| Formula | Space group | Case | Method | Remark | Result |
|---|---|---|---|---|---|
| Si₂N₂O (disilicon dinitride oxide) | Cmc2₁ | B-C pair (B_Si–C_N), charge -1, spin 1/2, about C1 symmetry, nucleus: Si with 1 O at 1.64 Å, 2 N at 1.73 to 1.74 Å and 1 C at 1.81 Å, 1.81 Å from the atom with the most spin | DD-PBE0 on HSE06 geometries | - | net unpaired spin inside the atomic Voronoi polyhedron 0.025 electrons |
| amorphous InGaZnO4 (cooled at 270 K/ps) | - | Zn atom (bonded to 4 O; 3.86 Å from the defect) at two interstitial H from a split H2 (charge 0; as one H on metal and a hydroxyl; the metals nearest to either H are Zn at 1.7 Å, In at 2.1 Å, Zn at 2.5 Å, Zn at 2.5 Å and In at 2.7 Å) | r2SCAN | such values missed their lab check; a learned potential made the glass | electric quadrupole interaction constant C_Q(⁶⁷Zn) -25.4 MHz; EFG asymmetry parameter η 0.76 |
| amorphous SiO₂ with a surface OH density of 4.1 nm⁻² | - | band of the torsion of OH bonded to Si (one mode per cell) at the reacting site after the step O-H* + O-Hf(OH)3* → (O)2Hf(OH)2* + H2O (earlier: HfCl4 binds at O-H and loses Cl as HCl, then H2O replaces the grafted group's Cl with OH, releasing HCl (three times)), 1.5 nm² per periodic cell | PBEsol | such values missed their lab check in r2SCAN+rVV10; one small patch, and a learned potential made the glass; the product may have lower forms | wave number (harmonic) 867 cm⁻¹ |
| SiO₂/strained-Si₀.₇₅Ge₀.₂₅(110) (in-plane lattice constant of Si) | - | O atom (bonded to 2 Si at 1.62 to 1.64 Å with an angle of 127°; 2.3 Å from the defect's centre; 2.3 Å into the amorphous SiO2 from the interface) at an O vacancy (charge 0; 0.6 Å into the amorphous SiO2 from the interface) in a stack | PBEsol ΔSCF on HSE06 geometries | atoms' shifts narrowly missed their lab check; one small model of the interface | O 1s binding energy shift relative to the average inside the defect-free amorphous SiO₂ -0.55 eV; ΔE_init(O 1s) relative to the mean binding energy inside defect-free a-SiO₂ 0.06 eV; core-hole relaxation contribution to the O 1s chemical shift vs. the defect-free a-SiO₂ interior average -0.61 eV |
| non-crystalline In-Zn oxide of metal composition In:Zn = 1:3 | - | Zn atom (bonded to 4 O; 3.19 Å from the defect) at an O vacancy holding one H (charge +1; as H on metal; the missing O was bonded to 2 In and 2 Zn; nearest metals Zn at 1.9 Å, Zn at 2.2 Å, In at 2.4 Å, In at 2.4 Å and Zn at 3.1 Å) | r2SCAN | such values missed their lab check; a learned potential made the glass | electric quadrupole interaction constant C_Q(⁶⁷Zn) 22.3 MHz; EFG asymmetry parameter η 0.41 |
| WN | Pm-3m | interstitial K | r2SCAN | not checked against measurements | solution energy of K relative to bulk K 6.45 eV |
| GaN (gallium(III) nitride) | P6₃mc | Ga knock-on, wurtzite, coordinated by 4 N, 192-atom supercell at 0 K, recoil direction about 3° from [0001] and 3° from the direction to a bonded neighbor, impact parameter 0.1 Å with the N atom 1.9 Å ahead | r2SCAN molecular dynamics | - | largest single-atom E_kin excluding the struck atom, following a recoil of 35.7 eV 14.8 eV; largest single-atom E_kin excluding the struck atom, following a recoil of 39.1 eV 16.5 eV; largest single-atom E_kin excluding the struck atom, following a recoil of 42.8 eV 18.3 eV |
| reaction Al(N(CH3)2)3* + ZrCpCl3* → Al(N(CH3)2)3Cl* + ZrCpCl2* on Al-terminated D023-ZrAl3(110) | - | - | RPBE//rev-vdW-DF2 | - | activation barrier with respect to the separately adsorbed reactants 1.34 eV |
| amorphous In-Ga oxide (In:Ga = 1:2) | - | O atom (neighbours Ga at 1.87 Å (which has 4 O), Ga at 2.02 Å (3 O), In at 2.10 Å (5 O), In at 2.34 Å (6 O); 2.65 Å from the defect) at an O vacancy holding two H (charge 0; as two H on metals; the missing O was bonded to 2 Ga; nearest metals Ga at 1.7 Å, Ga at 1.9 Å, Ga at 2.6 Å, In at 3.4 Å and In at 3.5 Å) | r2SCAN | not checked against measurements; a learned potential made the glass; includes a lasting rearrangement of the glass; with the core hole its sign may differ | O 1s binding energy shift without final-state effects, relative to the O average in the defect-free film 0.75 eV; initial-state O 1s core-level binding energy shift relative to the same atom in the defect-free structure 0.72 eV |
| a-In–Ga–Zn–O with cation ratio In:Ga:Zn = 1:3:6 | - | In atom (neighbours O at 2.06, 2.09, 2.10, 2.15 and 2.28 Å; nearest metal Zn at 2.66 Å; 4.02 Å from the defect) at an O vacancy with one H 2.8 Å away (charge 0; as H on metal; the missing O was bonded to 2 In, 1 Ga and 1 Zn; the metals nearest to the vacant site are In at 1.2 Å, Zn at 1.9 Å, Ga at 2.5 Å, In at 3.2 Å and Zn at 3.4 Å) | HSE06 on r2SCAN geometries | a learned potential made the glass; it may ionize in a larger cell; this form is never the stable one in HSE06 | spin-up minus spin-down s-electron count in the atomic PAW sphere 0.005 electrons; on-site p spin magnetisation within the PAW radius 0.001 electrons; d contribution to the atomic spin moment inside the PAW sphere 0.001 electrons |
| 3C-SiC | F-43m | P on Si's site next to a vacancy of C, 3C polytype, charge 0, spin 1/2, about Cs symmetry, nucleus: Si with 3 C at 1.88 to 1.98 Å, 3.03 Å from the atom with the most spin, mean of 2 alike | r2SCAN on HSE06 geometries | - | net unpaired spin inside the atomic Voronoi polyhedron 0.065 electrons |
| polar o-Hf₀.₂₅Zr₀.₇₅O₂ with 3.12% of the cations replaced by Si | - | fully relaxed Zr₂₄Hf₇SiO₆₄ supercell, one special quasi-random structure | LDA | - | average clamped static dielectric constant 24.6; clamped static relative permittivity along a (long axis) 20.8; static dielectric tensor component ε_22 at constant strain 26.9; ε_33^S (static, polar axis c) 26.1 |
| (CH3)3CNH2 adsorbed on Ir(111) precovered with 1.9 (Cp) per nm² | - | 1.61 nm² cell | RPBE//rev-vdW-DF2 | the same calculation in rev-vdW-DF2 missed its lab check on clean surfaces; the layer has a lower arrangement that the search missed | adsorption energy E_ads (negative = bound) 0.02 eV |
| Ru₂Si | Pnma | freestanding NW (wire axis ∥ [001], D = 0.58 nm), 15 atoms/cell, cell formula Ru₁₀Si₅, 300 K, I ∥ wire axis | PBEsol on rescaled r2SCAN geometries | not checked against measurements; partly reconstructed from the ideal cut; functionals differ widely on its moments | ballistic conductance for a Fermi level shift of -0.2 eV 1.04 G₀; ballistic conductance for a Fermi level shift of -0.1 eV 1.18 G₀; ballistic conductance for a Fermi level shift of +0.1 eV 1.38 G₀; ballistic conductance for a Fermi level shift of +0.2 eV 1.15 G₀ |
| 6-coordinate surface site on α-AlF₃(011̄2) | - | ligand transfer F* + HBr → Br* + HF, which hands Br to a top Al atom (originally bonded to 6 F), 1.92 nm² slab cell | transition-state theory on r2SCAN+rVV10 | this method missed its lab check on barriers; a higher saddle may lie on the way; a lower path may exist; the products lie above the transition state | log10 of the rate of passing over the activation barrier in s⁻¹ per available site, gas reactant at 1 Torr, 250 °C -1.2; log10 of the rate of passing over the activation barrier in s⁻¹ per available site, gas reactant at 1 Torr, 350 °C -0.6; log10 of the unimolecular rate constant in s⁻¹ at 150 °C, adsorbed state to transition state -2.6; log10 of the unimolecular rate constant in s⁻¹ at 250 °C, adsorbed state to transition state 0.4; log10 of the unimolecular rate constant in s⁻¹ at 350 °C, adsorbed state to transition state 2.5 |
| hydrolytic B-O cleavage of B(OH)₂-OSi(OH)₃ (a cluster representing borosilicate glass) by aqueous acid (H₃O⁺) | - | 2 extra explicit H2O, [etchant] = 1 M, associative pathway | ωB97M-V/SMD//B3LYP-D4 | this method missed its lab check; probably too high, as the hydronium must stay beside the bond | gas-phase electronic component of the free-energy barrier at 25 °C -34.3 kJ mol⁻¹; contribution of implicit solvation to the free energy of activation at 25 °C 48.7 kJ mol⁻¹; ΔZPE term of the free-energy barrier ΔG‡ at 25 °C -1.0 kJ mol⁻¹; thermal enthalpy term in the activation free energy at 25 °C -1.9 kJ mol⁻¹; −TΔS‡ at 25 °C 54.1 kJ mol⁻¹ |
| gaseous Mo(NtBu)F | - | name: (tert-butylimido)fluoromolybdenum | G0W0@ωB97X-D3(BJ)//ωB97X-D3(BJ) | not checked against measurements | electron binding energy of occupied level 7, numbered downward from the highest with degenerate levels taken together 12.5 eV; electron binding energy of occupied level 8, numbered downward from the highest with degenerate levels taken together 12.6 eV; electron binding energy of occupied level 9, numbered downward from the highest with degenerate levels taken together 13.4 eV; electron binding energy of occupied level 10, numbered downward from the highest with degenerate levels taken together 13.7 eV; electron binding energy of occupied level 11, numbered downward from the highest with degenerate levels taken together 14.2 eV; electron binding energy of occupied level 12, numbered downward from the highest with degenerate levels taken together 14.2 eV |
| non-crystalline In-Ga oxide of metal composition In:Ga = 1:1 | - | Ga atom (bonded to 4 O at 1.82 to 1.89 Å), sample 7, generated by quenching, no defect introduced | HSE06 on r2SCAN geometries | such values missed their lab check; a learned potential made the glass | ⁷¹Ga quadrupole coupling constant (C_Q) 13.2 MHz |
| gaseous MnO2 | - | name: manganese dioxide | G0W0@ωB97X-D3(BJ)//ωB97X-D3(BJ) | not checked against measurements | electron binding energy of occupied level 1, numbered downward from the highest with degenerate levels taken together 10.2 eV; electron binding energy of occupied level 2, numbered downward from the highest with degenerate levels taken together 11.2 eV; electron binding energy of occupied level 3, numbered downward from the highest with degenerate levels taken together 11.6 eV; electron binding energy of occupied level 4, numbered downward from the highest with degenerate levels taken together 11.9 eV; electron binding energy of occupied level 5, numbered downward from the highest with degenerate levels taken together 12.7 eV; electron binding energy of occupied level 6, numbered downward from the highest with degenerate levels taken together 13.7 eV |
| a (001) superlattice of anatase TiO2 and GeO2 | - | 1 and 1 cation planes in turn, stress-free, space group I-4m2, the ideal anatase cell's axes a ≤ b | LDA | the same calculation in r2SCAN+rVV10 missed its lab check | soft-mode share of the a-axis lattice permittivity 0.50; Δε_soft/ε_ion along b 0.50 |
| HfF₄(100) with a single HfF₄ unit added | - | reaction Hf(HCOO)2* + F* + HCOOH(g) → Hf(HCOO)3* + HF(g) at the added Hf atom (originally bonded to 6 F), 1.52 nm² slab cell | ωB97M-V//r2SCAN+rVV10 | not checked against measurements | ligand-uptake reaction energy -0.17 eV |
| gaseous As(NH2)(OtBu)2⁻ | - | doublet, anion of: aminobis(tert-butoxy)arsine | ωB97X-D3(BJ) | the ion is at best metastable | Hirshfeld partial charge on arsenic 0.17 e; amido ligand charge (Hirshfeld) -0.17 e; Hirshfeld charge on each tert-butoxo ligand -0.50 e; Hirshfeld spin population ρ_spin(As) 0.71; Hirshfeld-integrated spin density on the amide (NH2) ligand 0.11; Hirshfeld spin population on each tert-butoxo ligand 0.09 |
| Re | P63/mmc | K migration by the vacancy mechanism, on Re's site, paired with a vacancy of Re | r2SCAN | not checked against measurements; may not be converged with the cell's size | impurity–vacancy binding energy (positive if attractive) 2.09 eV |
| Mg substituting for Al at the Σ5 (310)[001] symmetric tilt grain boundary in θ-CuAl2 | - | substituting for Al 1.5 Å from the boundary plane, one solute atom per 0.91 nm² | r2SCAN | not checked against measurements | segregation energy relative to a substitutional site in bulk CuAl₂ (negative = favorable segregation) -0.17 eV |
| alpha-aluminium oxide | R3̄c | Cu interstitial defect, q = +2, S = 1/2, no electron-phonon scattering, defect density 1e20 cm⁻³, orientational average | PBEsol (partly with r2SCAN force constants) + T-matrix and Boltzmann transport | the same calculation in r2SCAN missed its lab check on dopants that give free carriers; the defect's scattering is probably a little low; leaves out scattering by the defect's spin or reorientation; sensitive to a small gap between the defect's levels | 300 K lattice thermal conductivity with phonon MFPs boundary-limited to 20 nm 9.73 W m⁻¹ K⁻¹; 300 K lattice thermal conductivity with phonon MFPs boundary-limited to 100 nm 14.6 W m⁻¹ K⁻¹; 300 K lattice thermal conductivity with phonon MFPs boundary-limited to 1000 nm 20.9 W m⁻¹ K⁻¹ |
| third transition state for Si–N bond breaking in silicon nitride wet etching by aqueous OH⁻ (cluster model Si(OH)₃-NHSiH₃) | - | 2 further explicit waters, etchant at 1 mol/L, associative path; at this point: Si-N breaks and H transfer | B3LYP-D4/C-PCM | - | Si–N(leaving group) distance 2.156 angstrom; absolute value of the imaginary frequency 781 cm⁻¹ |
| LaCl₃ + CO dissociation channel of the isolated LaCl₃(CO) molecule | - | - | B2GP-PLYP-D3(BJ)//ωB97X-D3(BJ) | not checked against measurements | dissociation energy at 0 K 0.54 eV |
| thermal ALD of TaSi2 on Si-terminated TaSi2(10-12) from Ta(CH3)3Cl2, then Si2H6 | - | doses: 10 Pa for 2 s then 100 Pa for 10 s, with 5 s purges | a mean-field microkinetic model on optB88-vdW//rev-vdW-DF2 (worse than guessing on published processes) | this model missed its lab check; the model has no sink for the precursor's carbon, so any that stays limits growth; saturation is unsure, as dense layers rebuild the surface; no growth of TaSi2, with solid SiC favoured; that may be false, as this functional puts deposition too far uphill | net Si growth per cycle at 400 °C 0.00 atoms/nm²; net Ta growth per cycle at 400 °C 0.00 atoms/nm² |
| a-In–Ga–Zn–O with cation ratio In:Ga:Zn = 1:1:2 | - | O atom (bonded to 2 In and 2 Zn; 3.48 Å from the defect) at an O vacancy (charge 0; the missing O was bonded to 1 In, 1 Ga and 2 Zn; nearest metals Ga at 1.6 Å, In at 1.6 Å, Zn at 2.7 Å, Zn at 2.9 Å and Ga at 3.1 Å) | LAK on r2SCAN geometries | such values missed their lab check; a learned potential made the glass; the sign means little, as η is near 1 | ¹⁷O quadrupolar coupling constant C_Q 3.79 MHz |
| Gd,F-codoped polar orthorhombic HfO₂ (Pca2₁) with Gd on 12.5% of cation sites and F on 6.25% of anion sites | - | fully relaxed Hf₂₈Gd₄O₆₀F₄ supercell, one special quasi-random structure | LDA | not checked against measurements | cell length a 5.216 angstrom; b-axis lattice constant 5.031 angstrom; unit-cell edge c 5.064 angstrom |
| aqueous oxidation of the Si-Si bond of SiH2(NH2)-SiH3 (a cluster model of silicon-rich nitride) by H2O2 | - | 3 additional explicit water molecules, 1 M etchant, stepwise oxidation, alternative to the lowest pathway found | LC-ωPBE-D3(BJ)/SMD//B3LYP-D4 | this method missed its lab check; rough, as a constrained structure stands in for a saddle | largest free energy barrier at 25 °C measured from the reactants or any preceding minimum 87.1 kJ mol⁻¹ |
| a free-standing (100) film of 8 cation layers cut from tetragonal (P42/nmc) Hf0.5Zr0.5O2 | - | indexed on a 3.6 × 3.6 × 5.2 Å cell, Hf and Zr in alternate planes, with 1 × (O added as a peroxide) on each face per 37 Å² cell | HSE06 on r2SCAN+rVV10 geometries | not checked against measurements; it may have no barrier to the lower form; only metastable | surface energy γ (mean of both faces, relative to the crystal and free O2 at 0 K) 1.64 J/m2; E_form from bulk monoclinic P21/c and free molecular O₂ at 0 K 597.4 meV per cation; unsigned vacuum potential jump ΔV_vac between opposite faces 0.03 eV |